Calculated properties

PET-OMAD-S (machine-learned potential) run on barium aluminum germanide BaAlGe in P6̄m2 finished: atomic volume = 27.5 Å^3/atom
r2SCAN+rVV10 run on SiBi₄Te₇ in P3̄m1 finished: calculated Eg = 0.75 eV
r²SCAN run on Al₆N₂P₃As in P3m1, at 4 GPa finished: a-axis length = 3.589 Å, c lattice constant = 17.82 Å, mass density = 2.989 g/cm3, mean nearest-neighbour (NN) spacing = 2.112 Å, shortest center-to-vertex distance in the P coordination polyhedron = 2.258 Å, first-shell P bond distance (max.) = 2.336 Å
PBEsol run on β-lithium orthotantalate finished: average electron effective mass = 1.49 m₀
HSE06 run on V-Ni compound VNi in Pm3̄m finished: enthalpy of formation = -0.21 eV per atom
r²SCAN run on α-cesium lead bromide finished: calculated Eg = 2.04 eV
PBEsol run on manganese tungsten selenide MnWSe₄ in P2/c finished: atomic volume = 18.4 Å^3/atom
MACE-MPA-0 (machine-learned potential) run on tetramanganese nitride (Mn₄N) in Pm3̄m, -1.6% uniaxial strain along [111] finished: E_strain = 1.988 meV/atom, tension-positive uniaxial stress = -3.797 GPa
PET-OMat-S (machine-learned potential) run on MgZn5S4Te2 in R3 finished: lowest ω_opt(Γ) (< 0 if imaginary) = 54.94 1/cm
LDA (VWN) run on tin telluride Sn₂Te₃ in R3̄m, +3.6% biaxial strain in the (0001) plane finished: calculated Eg = 0.00 eV
r²SCAN run on copper nickel molybdenum oxide Cu₂NiMoO₆ in R3 finished: magnetic moment per atom = 0.40 μB per atom
r²SCAN run on Ni-Co-Al compound Ni₂CoAl₅ in Imm2 finished: enthalpy of formation = -0.35 eV per atom
HSE06 run on BeTl₂GeTe₄ in I4̄2m, I-42m order with 33% unlike pairs finished: DOS within ~0.4 eV of EF = 0.189 states/eV per atom
HSE06+D3(BJ) run on C17H15NO4 in P1 finished: calculated Eg^dir = 3.380 eV
mBEEF run on CsH₅P₂O₈ in P1̄, +3% biaxial strain in the (100) plane finished: calculated Eg = 6.43 eV
r2SCAN+D3(BJ)-ATM run on TiNb3S4Se4 in P3m1, at 4.5 GPa finished: DOS within ~0.4 eV of EF = 0.364 states/eV per atom, spin polarisation in the vicinity of the Fermi level = -31.54 %, largest atomic spin magnetic moment = 0.514 Bohr magnetons
HSE06 run on Fe-Co-Pt compound Fe₂Co₇Pt₃ in Cm, -1% biaxial strain in the (001) plane finished: calculated Eg = 0.00 eV
r2SCAN+rVV10 run on GeSbTe3 in P21/m, +0.75% shear strain between [010] and [100] finished: mean nearest-neighbour (NN) spacing = 2.876 Å, shortest center-to-vertex distance in the Ge coordination polyhedron = 2.762 Å, first-shell Ge bond distance (max.) = 3.139 Å
MACE-MPA-0 (machine-learned potential) run on W-Mn-Fe-Zn compound WMnFeZn in F4̄3m, on the lattice of WMnFeAl finished: K0 = 224 GPa
SevenNet-0 (machine-learned potential) run on Mg-Ti-Ru compound MgTi₃Ru₄ in R3̄m finished: VRH shear modulus G = 45.67 GPa, polycrystalline Young's modulus (Hill) = 125.8 GPa, elastic tensor component C11 = 238.7 GPa, elastic tensor component C12 = 148.0 GPa, elastic tensor component C13 = 141.4 GPa, elastic tensor component C33 = 211.7 GPa
LDA run on FeGa6Ge2 in P-62m finished: DOS within ~0.2 eV of EF = 0.369 states/eV per atom
r²SCAN run on Ca-Ga-Al compound CaGaAl in P6₃/mmc (remark: doubtful: it relaxed to a cell whose proportions differ from the given one's by over 8%) finished: enthalpy of formation = -0.44 eV per atom
LDA run on scandium gallium nitride Sc₅Ga₃N₈ in Cmm2 (remark: doubtful: it includes the strain energy of another functional's geometry) finished: ΔE relative to the P2/m configuration = -0.819 meV/atom
HSE06 run on Sn₂C₃Si₃ in Amm2 (remark: doubtful: it includes the strain energy of another functional's geometry) finished: enthalpy of formation = 0.86 eV per atom